First-principles data

* Si dangling bond (backed by two C and one N) with added OH near the interface of nitrided SiO2 on 4H-SiC(11-20), 0.7 Å on the 4H-SiC side of interface 2: HSE (remark: one site in one model; shallow levels aren't counted; a lower structure may be missing; its depth differs with its charge) energetically favoured defect charge q throughout the energy gap of 4H-SiC 0.00 e